First-principles data

Crystal, Space group, Theory, Result
gillespite-type CrBaSi4O10, -, r2SCAN+U, absolute value of the nuclear quadrupole coupling constant of chromium 24.7 MHz; frequency of the uppermost Cr NQR line 12.4 MHz; main component Vzz of the EFG tensor at Si -3.06 ×10²¹ V/m²; EFG asymmetry parameter η at the Si site 0.23
Cu3Hf, No. 59, DFT (r2SCAN), NN Cu–Cu separation 2.51 Å; Hf–Cu nearest-neighbor distance 2.66 Å
PtFe4Ta, No. 216, DFT (r2SCAN), elastic constant C11 321 GPa; elastic constant C12 163 GPa; elastic constant C44 129 GPa
Li2AuCd2, C2/m, DFT (r2SCAN), CIELAB lightness 92; CIELAB a* -4; b* 9; chroma (C*ab) 10
BaPuO3, Pnma, r2SCAN+U, Js 0.55 T
Np2UCs3Se6, No. 12, r2SCAN+rVV10, U local moment 2.67 μB; Np local moment 3.77 μB
UBa4N4, No. 12, r2SCAN+rVV10, Js 0.019 T; spin polarization ratio at the Fermi level 21 %
VAlLa3Se7, No. 173, r2SCAN+rVV10, Al–Se nearest-neighbor distance 2.35 Å; V–Se nearest-neighbor distance 2.67 Å; La–Se nearest-neighbor distance 3.00 Å